r²SCAN+rVV10 run on YF3(010) on a rhombohedral GeTe(11-20) substrate finished: separation work = 0.230 J/m², shortest interatomic distance across the interface = 2.95 Å, interface dipole potential = 0.0544 eV
r²SCAN+rVV10 run on Nb3Te(110) on a ScNiSb(110) substrate (remark: this method failed a lab check: work of separation) finished: separation work = 3.17 J/m²
r²SCAN+rVV10 run on Ta(100) on a La2SiO5(100) substrate (remark: this method failed a lab check: work of separation) finished: separation work = 1.67 J/m²
r²SCAN+rVV10 run on I4/mmm HfH2(101) on Fm-3m TiN(100) finished: separation work = 2.19 J/m², shortest interatomic distance across the interface = 1.99 Å, work function difference (HfH2 minus TiN) = 0.810 eV
r²SCAN+rVV10 run on Pt(110) on a TbMg(110) substrate, fit 4 finished: separation work = 4.88 J/m², shortest interatomic distance across the interface = 2.47 Å, work function difference (Pt minus TbMg) = 1.75 eV
r²SCAN+rVV10 run on P4mm BaTiO3(110) on P213 RuSi(110) finished: separation work = 1.69 J/m², shortest interatomic distance across the interface = 1.66 Å, interface dipole potential = -1.46 eV
r²SCAN+rVV10 run on P-4m2 HgCdTe2(100) [zincblende (110)] on P42/nmc HfO2(101) finished: separation work = 0.523 J/m², shortest interatomic distance across the interface = 2.25 Å, interface dipole potential = -0.0739 eV
r²SCAN+rVV10 run on Pnnm Ti2Se(100) on P-4m2 HgCdTe2(100) [zincblende (110)] (remark: this method failed a lab check: work of separation) finished: separation work = 1.93 J/m²
r²SCAN+rVV10 run on Al(100) on a Nb2C(011) substrate finished: separation work = 3.18 J/m², shortest interatomic distance across the interface = 2.00 Å, work function difference (Al minus Nb2C) = 0.470 eV
r²SCAN+rVV10 run on hexagonal CdS(10-10) on a HfSiO4(100) substrate finished: separation work = 0.383 J/m², shortest interatomic distance across the interface = 2.42 Å, interface dipole potential = 0.643 eV
r²SCAN+rVV10 run on Fm-3m YH2(111) on P63/mmc MoSe2(0001), fit 2 (remark: this method failed a lab check: work of separation) finished: separation work = 0.679 J/m²
r²SCAN+rVV10 run on Cu2ZnGeS4(001) on a KBr(100) substrate finished: separation work = 0.319 J/m², shortest interatomic distance across the interface = 2.45 Å, interface dipole potential = 0.869 eV
r²SCAN+rVV10 run on ThOS(001) on an InP(100) substrate, fit 2 finished: separation work = 1.17 J/m², shortest interatomic distance across the interface = 2.70 Å, interface dipole potential = 0.381 eV
r²SCAN+rVV10 run on Th3N4(01-15) on a ZnSnF6(11-20) substrate finished: separation work = 1.55 J/m², shortest interatomic distance across the interface = 1.86 Å, interface dipole potential = -2.47 eV
r²SCAN+rVV10 run on I4/mmm Pt2Si(100) on Fdd2 Sr3P4(110) (remark: this method failed a lab check: work of separation) finished: separation work = 1.69 J/m²
r²SCAN+rVV10 run on RbCaF3(100) on a SrTiO3(100) substrate finished: separation work = 1.13 J/m², shortest interatomic distance across the interface = 2.02 Å, interface dipole potential = -1.72 eV